When ordered Hf<sub>0.5</sub>Zr<sub>0.5</sub>N [C2/m] is calculated with PBEsol, the density of states within about 0.4 eV of the Fermi level is 0.310 states/eV per atom.
We ran PBEsol on AgAlS2 [Amm2] and found that its density of states within about 0.4 eV of the Fermi level is 0.117 states/eV per atom.